With r²SCAN, we obtain for orthorhombic beryllium silicon nitride in Pca2_1, no. 29 a decomposition energy (negative if stable) of 40 meV per atom.

Calculations on the (101) surface of MgB12C2 in Imma with band alignment in G0W0 (on r2SCAN's bands) (remark: about 0.6 eV less on a face of like energy) yield a quasiparticle ionisation energy (IE) from G_0W_0 of 6.77 eV and an EA (G0W0, most stable surface) of 3.60 eV.

With r2SCAN+rVV10, we obtain for hexagonal Bi3Ca3Zr2 in P6_3/mcm, no. 193 a G of 31 GPa and a Young modulus of 78 GPa.

Calculations on tetragonal BiCuO2PbSe in P4/nmm, no. 129 with r2SCAN+rVV10 yield a G of 29 GPa and a Young modulus of 72 GPa.

With r²SCAN, we obtain for a (112)-oriented surface of orthorhombic Be2SiV3 in Cmcm, no. 63 a work function of 4.38 eV.

With r²SCAN, we obtain for PbZrO4 in Cmmm a G of 75 GPa and a Young modulus of 197 GPa.

Calculations on a (01-11)-oriented surface of trigonal As2HfMg in P3m1, no. 156 with r²SCAN yield a surface energy of 0.71 J/m^2.

With r²SCAN, we obtain for tetragonal Hf3Si4Zr2 in P4_12_12, no. 92 a G of 96 GPa and a Young modulus of 237 GPa.

With r2SCAN+rVV10, we obtain for RbTaMoSeS3 in Pmm2 a G of 28 GPa and a Young modulus of 72 GPa.

With r²SCAN, we obtain for trigonal Hf2S6ScTl in P-31m, no. 162 an E_form of -1.74 eV/atom.

With r²SCAN, we obtain for orthorhombic Al2BeO6Si in Pnma, no. 62 a G of 171 GPa and a Young modulus of 418 GPa.

Calculations on cubic FeMn3Nb4 in Im-3m, no. 229 with r²SCAN yield a compression modulus of 221 GPa.

Calculations on monoclinic In3SSe4 in Cm, no. 8 with r2SCAN+rVV10 yield a compression modulus of 30 GPa.

With r²SCAN, we obtain for a (210)-oriented surface of cubic CoSSe in P2_13, no. 198 a work function of 5.27 eV.

With RPBE, we obtain for a (111)-oriented surface of tetragonal GaRh2Ti in P4/mmm, no. 123 an energy of adsorption of CO (GGA-RPBE) of -1.01 eV.

With HSE06, we obtain for trigonal Li2S2V in P-3m1, no. 164 a calculated band gap of 3.60 eV.